Simulation summary

Task: estimate the DFT (r2SCAN) result for Mg4IrCu (I422).
Answer: reflectivity at 450 nm 53 %, reflectivity at 550 nm 61 %, reflectivity at 633 nm 62 % and reflectivity at 650 nm 62 %

Task: estimate the r²SCAN+rVV10 shifted to the HSE06 gap result for C24H30Fe4O14 (P-1).
Answer: refractive index at 589 nm in a direction 43° from the a axis 1.18, refractive index at 589 nm at 37° to the c axis 1.75 and refractive index at 589 nm in a direction 56° from the b axis 1.77

Task: estimate the DFT (r2SCAN) result for ScCo2Zn4 (I4/mmm).
Answer: average QTAIM charge of Sc 1.55 e, average QTAIM charge of Co -0.17 e and average QTAIM charge of Zn -0.30 e

Q: What does hybrid DFT (HSE06) give for MnInVF6 (C2)?
A: The theoretical energy gap is 3.09 eV.

Task: estimate the DFT (r2SCAN) result for Ca2Pt3GeSi4 (P-4m2).
Answer: Ca 3d PDOS at E_F (states/eV/Ca atom) 0.30, Pt 5d PDOS at E_F (states/eV/Pt atom) 0.20, Ge 4s PDOS at E_F (states/eV/Ge atom) 0.15, Ge 4p PDOS at E_F (states/eV/Ge atom) 0.21 and Si 3p PDOS at E_F (states/eV/Si atom) 0.37

Q: What does DFT (r2SCAN) give for Ti6RuBi2 (P-62m)?
A: The total DOS at the Fermi energy calculated with SOC is 0.71 per eV per atom.

Task: estimate the r²SCAN+rVV10 result for CaCl2·6H2O (P321).
Answer: shear modulus G 12.8 GPa, Young's modulus 33.3 GPa, Poisson's ratio 0.30, volumetric mass density 1.80 g cm⁻³, bulk modulus (K) 27.2 GPa and universal anisotropy index (5G_V/G_R + K_V/K_R − 6) 0.34
In the lab, it shows a density of 1.68 g/cm³ (trigonal, 290 K).

Q: What does DFT (r2SCAN) give for Ca2Al2Ge3 (C2/m) (remark: metallic, and in good metals electrons carry most of the heat)?
A: The Pugh's ductility index (B/G) is 1.63, the longitudinal acoustic velocity is 5.26 km s⁻¹, the transverse sound velocity is 3.06 km s⁻¹, the average speed of sound is 3.39 km s⁻¹, the Θ_D is 357 K and the lower limit of lattice thermal conductivity is 0.79 W m⁻¹ K⁻¹.

Q: What does r²SCAN+U give for V(OH)F (P212121)?
A: The electron effective mass m* is 0.52 m₀.

Q: What does r²SCAN+rVV10 give for CeAgTeS (R-3m)?
A: The centroid of the occupied Te 5s PDOS (E_VBM = 0) is -11.81 eV, the tellurium 5p occupation number per atom is 4.7, the centroid of the occupied Te 5p PDOS (E_VBM = 0) is -3.24 eV, the sulfur 3p occupation number per atom is 4.6 and the centroid of the occupied S 3p PDOS (E_VBM = 0) is -3.47 eV.

Task: estimate the r²SCAN+U shifted to the HSE06 gap result for Rb3Li2VF9 (C2/m).
Answer: refractive index at 589 nm in a direction 24° from the a axis 1.49, refractive index n along [010] at λ = 589 nm 1.50 and refractive index at 589 nm at 25° to the c axis 1.51

Q: What does DFT (r2SCAN) give for BaMgSn3 (I4mm)?
A: The d_NN(Mg–Sn) is 2.84 Å and the d_NN(Ba–Sn) is 3.82 Å.

Task: estimate the DFT (r2SCAN) result for MnNb3S6 (P6322).
Answer: magnetisation μ_0M 0.27 T and spin polarization at the Fermi level 55 %

Task: estimate the DFT (r2SCAN) result for TlRu(PO4)2 (R-3).
Answer: heat of formation -1.80 eV per atom

Q: What does r²SCAN+rVV10 give for Na2Ag2CaCl6 (C2/m)?
A: The heat of formation is -1.76 eV per atom.

Q: What does DFT (r2SCAN) give for KNaS (Pnma)?
A: The potassium 3p occupation number per atom is 6.0, the centroid of the occupied K 3p PDOS (E_VBM = 0) is -13.19 eV, the sulfur 3p occupation number per atom is 5.4 and the centroid of the occupied S 3p PDOS (E_VBM = 0) is -0.61 eV.